Simulation summary

compound	symmetry	system	method	remark	surface energy γ [J m-2]
(111) orthorhombic SrB4O7 surface	Pmn2_1	-	r²SCAN	-	1.2
(112) orthorhombic AuSi surface	Imma	-	r²SCAN	perhaps lowered by a distortion	0.3
α-Ta5Si3	I4/mcm	(110) surface	r²SCAN	-	2.8
(21-31) rhombohedral In3SnO6 surface	R-3	-	r²SCAN	-	0.6
(101) chalcopyrite CuAlTe2 surface	-	-	r²SCAN	-	0.4
(112) orthorhombic TiNb2B4 surface	Immm	-	GGA-PBEsol	-	3.4
(111) orthorhombic Mo2BC surface	Cmcm	-	r²SCAN	-	1.9
(113) triclinic HfZr4C4 surface	P-1	-	r²SCAN	-	1.9
Zn2Te3O8	C2/c	(001) surface	r²SCAN	-	0.4
(110) orthorhombic Ba3MgTl surface	Pmc2_1	-	r2SCAN+rVV10	-	0.5
(10-1) monoclinic NiGeSb surface	P2_1/c	nonmagnetic calculation	RPBE	-	0.6
La5Te5S2	C2/m	(20-3) surface	r2SCAN+rVV10	-	0.6
(010) orthorhombic Nb3Be2B4 surface	Cmmm	-	r²SCAN	-	2.5
(11-2) monoclinic BaAu2Bi2 surface	P2_1/m	-	r²SCAN	-	0.4
(210) spinel CdCr2O4 surface	Fd-3m	-	r2SCAN+U	may be polar	1.9
(10-17) rhombohedral RbBiS2 surface	R-3m	-	r2SCAN+rVV10	-	0.4
(121) orthorhombic Pd5Al2Si surface	Pbam	-	LDA	-	1.8
(102) monoclinic Ti(CO3)2 surface	P2_1/c	-	r²SCAN	-	0.7
(110) triclinic C6H18B10O2 surface	P-1	-	r2SCAN+rVV10	-	0.1
ScTi8Nb8Sb7O48	P1	(110) surface	r²SCAN	-	0.9
(211) tetragonal Zr2Ni2In surface	P4/mbm	nonmagnetic calculation	r²SCAN	-	1.8
(100) orthorhombic La3CuSi2 surface	Pnma	-	r2SCAN+rVV10	-	1.1
Ti4Hg2N	Fd-3m	(210) surface	r2SCAN+rVV10	-	1.8
TaNb6Sb	Pm-3	(100) surface	GGA-PBEsol	-	2.3
(001) tetragonal Cu15ZnAl4 surface	P4/mmm	-	r²SCAN	-	1.6
Tc2Ge	I4/mmm	(112) surface	r²SCAN	-	1.8
(11-20) rhombohedral Fe3CoAl surface	R-3m	-	r²SCAN	-	2.4
(021) monoclinic CuCrAs2S6 surface	C2	-	r2SCAN+rVV10	perhaps lowered by a distortion	0.2
(331) cubic La2Pt2O7 surface	Fd-3m	-	r²SCAN	may be polar	1.3
(001) tetragonal Sc4Bi2O surface	I4/mmm	-	r2SCAN+rVV10	-	0.7
(101) tetragonal Cu4SiP8 surface	I4_1/a	-	r²SCAN	-	0.8
(111) tetragonal Ta3Ge2 surface	P4/mbm	-	r²SCAN	-	1.8